First-principles data

Cu$_{2}$MoO$_{4}$ [I$\bar{4}$2d, No. 122] was studied in r2SCAN+U, where its volume equals 13.4 Å³/atom. Within PBE0, CaNb$_{2}$O$_{6}$ [P$\bar{3}$, No. 147] is found to have a theoretical least direct gap of 6.26 eV, a theoretical band gap with spin-orbit coupling of 6.26 eV, a density of 4.46 g/cm³ and an energy above competing phases of 24 meV/atom. Experiment gives CaNb2O6 (Pbcn) a density of 4.76 g/cm³ (from XRD lattice parameters). TaMo2B3O12 [I41/amd] was studied in r2SCAN+U, where its mean linear thermal expansion at 300 K in the full quasi-harmonic approximation by r2SCAN+U equals 3.0 10⁻⁶/K, its share of the positive part of the expansion at 300 K that modes with a negative Grüneisen parameter cancel, by r2SCAN+U equals 7 % and its thermoelastic relaxation strength at 300 K by r2SCAN+U equals 2.22 parts per thousand. LaFe$_{3}$CoSb$_{12}$ [R$\bar{3}$, No. 148] (temperature: 300, mass of: La, mass: 232.0) was studied in Boltzmann equation in r2SCAN, with La's mass set to 232, where its mean lattice thermal conductivity at 300 K by the Boltzmann equation in r2SCAN, with one element's mass changed equals 3.41 W/(m K), its lattice thermal conductivity in its best direction at 300 K by the Boltzmann equation in r2SCAN, with one element's mass changed equals 3.64 W/(m K), its lattice thermal conductivity in its worst direction at 300 K by the Boltzmann equation in r2SCAN, with one element's mass changed equals 3.29 W/(m K), its ratio of the best direction's lattice thermal conductivity to the worst's at 300 K by the Boltzmann equation in r2SCAN, with one element's mass changed equals 1.10, its mean lattice thermal conductivity with one isotope of each element at 300 K by the Boltzmann equation in r2SCAN, with one element's mass changed equals 3.43 W/(m K) and its mean width of the phonons, as a share of their frequency, at 300 K by the Boltzmann equation in r2SCAN, with one element's mass changed equals 0.85 %. MgZn$_{7}$Se$_{8}$ [F$\bar{4}$3m, No. 216] was studied in DFT (r2SCAN), where its volume equals 23.2 Å³/atom. Within hybrid DFT (HSE06), PbS$_{2}$ [P$\bar{3}$m1, No. 164] is found to have a theoretical band gap of 0.00 eV. The (121) surface of InSn2Te2Se [Imm2] was studied in DFT (r2SCAN) (remark: perhaps lowered by a distortion), where its surface energy equals 0.15 J/m2. Mo$_{3}$N$_{4}$ [P6$_{3}$/m, No. 176] was studied in DFT (r2SCAN), where its energy of formation equals -0.41 eV/atom. Pt2SeS [P-4m2] was studied in hybrid DFT (HSE06), where its energy of formation equals -0.55 eV/atom. NaCl-type ThN (wavelength: 633, thickness: 10) was studied in DFT (r2SCAN), where its least plasma energy over polarisations equals 6.67 eV, its ratio of the second-greatest to the greatest of the three principal plasma energies equals 1, its width of the clear window above the lowest plasmon equals 0.00 eV, its reflectance at 633 nm equals 67 %, its plasmonic quality −ε1/ε2 at 633 nm equals 1.31 and its lightness L* equals 80. Within DFT (r2SCAN), CuAlTe$_{2}$ [P$\bar{4}$m2, No. 115] is found to have a net moment of 0.00 μB/atom. Within DFT (r2SCAN), FeO [C2/m, No. 12] is found to have a net moment of 0.00 μB/atom. Within r2SCAN+rVV10, lithium niobite (LiNbO$_{2}$) is found to have a theoretical Kane energy of the transition across the least direct gap of 3.04 eV. Sr2Ga2O5 [Pbca] was studied in Boltzmann equation in r2SCAN, where its share of the lattice thermal conductivity that is tunnelling between modes at 300 K by the Boltzmann equation in r2SCAN equals 24.35 % and its mean width of the phonons, as a share of their frequency, at 300 K by the Boltzmann equation in r2SCAN equals 3.19 %. Within HSE06 with spin-orbit coupling where it matters, over all directions, Sr$_{4}$Sb$_{2}$Se [Pbam, No. 55] is found to have a mean electron mass of 0.25 m_e. Within r2SCAN+rVV10, Cs$_{2}$CdGeSe$_{4}$ [I$\bar{4}$2m, No. 121] is found to have a volume of 31.8 Å³/atom.